Calculated properties

Task: estimate the DFT (PBEsol) result for FePtMn2Ni4 (No. 38) (remark: doubtful: the cell and its end members may not have kept one structure).
Answer: energy of mixing ΔE_mix (reference states: FePtNi6 and FePtMn6, both in space group P-6m2) 17.94 meV/atom